Task: estimate the r2SCAN result for Zr4BN3(100) surface (Pm-3m).
Answer: adsorption energy of CO by r2SCAN -1.485 eV

Q: What does r2SCAN give for the (320) surface of YInN2 (Pna21)?
A: The surface energy is 1.4 J/m².

Task: estimate the r2SCAN result for ErFe2Co3 (P6/mmm).
Answer: density 9.04 g/cm³, energy above competing phases 36 meV/atom and states at Fermi level 0.47 per eV per atom

Q: What does r2SCAN give for the (01-11) surface of Gd2HgO4 (P-3m1)?
A: The surface energy is 0.7 J/m².

Task: estimate the the study of a defect (r2SCAN, against HSE06's band edges) result for cobalt at an interstitial site (Co_i) in AgGeSiP3 (Cm).
Answer: defect's formation energy in mid-gap, under the growth that favours it 2.95 eV and interstitial's formation energy in mid-gap, from its element 1.09 eV

Q: What does r2SCAN give for BeCdSi2As4(100) surface (I-4)?
A: The ionization potential is 5.0 eV.

Task: estimate the r2SCAN result for Ca2Mn3O8 (C2/m).
Answer: elongation of the equilibrium shape 1.189, flatness of the equilibrium shape 1.17, share of the equilibrium shape on its main form of face 39 %, mean surface energy of the equilibrium shape 1.13 J/m², formation energy of a 5 nm particle -2.417 eV per atom and sphericity of the equilibrium shape 0.92

Q: What does r2SCAN+rVV10 give for AgInSeS (Cc)?
A: The volume is 26 Å³ per atom.

Q: What does PBEsol give for LaPd2Ga (Pnma)?
A: The energy of formation is -0.9 eV per atom.

Q: What does r2SCAN give for V2Mo13(011) surface (P-1)?
A: The surface energy is 3.3 J/m².

Q: What does r2SCAN give for PdTl (P63/mmc)?
A: The density is 11.90 g/cm³, the energy above competing phases is 35 meV/atom, the cohesive energy is 3.29 eV/atom and the states at Fermi level is 0.33 per eV per atom.

Q: What does r2SCAN give for MgBe2P2 (P-3m1)?
A: The energy of formation is -0.6 eV per atom.

Task: estimate the r2SCAN result for Sr3Pt2Ga (Pnma).
Answer: bulk modulus 43 GPa

Task: estimate the the study of a defect (r2SCAN+rVV10, against HSE06's band edges) result for interstitial Ni in Mg2HgTe3 (Cc).
Answer: defect's formation energy in mid-gap, under the growth that favours it 1.66 eV and interstitial's formation energy in mid-gap, from its element 1.56 eV

Q: What does r2SCAN give for TaAu8 (I4/mmm)?
A: The energy of formation is 0.0 eV per atom.

Task: estimate the derived from HSE06, and from the study of doping limits (r2SCAN, against HSE06's band edges) result for CuGa3As2Te2 (P-4m2).
Answer: span between the two doping limits 1.00 eV

Task: estimate the r2SCAN+rVV10 result for S8O(001) surface (Pca21).
Answer: surface energy 0.2 J/m²

Task: estimate the HSE06 result for CaSiF6 (Fm-3m).
Answer: computed band gap 9.7 eV

Q: What does r2SCAN give for ErCo2Si2 (I4/mmm)?
A: The density is 8.01 g/cm³, the energy above competing phases is -94 meV/atom and the states at Fermi level is 0.41 per eV per atom.

Q: What does the study of a defect (r2SCAN, against HSE06's band edges, with one trapped carrier's self-interaction removed) give for Bi on Ti's site in Sr4Ti3O10 (I4/mmm)?
A: The defect's formation energy in mid-gap, under the growth that favours it is 1.23 eV.

Q: What does r2SCAN give for Co2Al (P-3m1)?
A: The energy of formation is -0.3 eV per atom.

Q: What does HSE06+D3 give for WMo7F48 (Im-3m)?
A: The computed band gap with spin-orbit coupling is 6.23 eV, the density is 2.84 g/cm³ and the energy above competing phases is 24 meV/atom.

Q: What does r2SCAN+rVV10 give for K5AuAs2 (P63/mmc)?
A: The density is 3.36 g/cm³, the energy above competing phases is -15 meV/atom and the cohesive energy is 2.37 eV/atom.

Q: What does r2SCAN+U give for Pb2MgTeO6(110) surface (C2/m) (alternative termination) (remark: may be polar)?
A: The surface energy is 1.4 J/m².

Q: What does r2SCAN give for rock-salt LuN(100) surface?
A: The adsorption energy of whole H2 in r2SCAN is -0.08 eV.

Q: What does r2SCAN give for KPt4Ga4 (I422)?
A: The energy of formation is -0.6 eV per atom.

Q: What does r2SCAN give for SrMgPt(100) surface (Pnma)?
A: The surface energy is 0.8 J/m².

Q: What does r2SCAN give for CePt4B (P6/mmm) (remark: the magnetic order is undecided)?
A: The net moment is 0.2 μB per atom.

Task: estimate the r2SCAN result for ErNiGe(201) surface (Pnma) (non-spin-polarized).
Answer: surface energy 1.5 J/m²

Q: What does r2SCAN give for Zr2Ni3Ga5 (Cmc21)?
A: The energy of formation is -0.6 eV per atom.

Task: estimate the r2SCAN result for LaFe10Ga3C (Fmm2).
Answer: shear modulus 63 GPa and Young's modulus 163 GPa

Task: estimate the r2SCAN+U result for In2V2O7 (P-1) (remark: the magnetic order is undecided).
Answer: net moment 0.2 μB per atom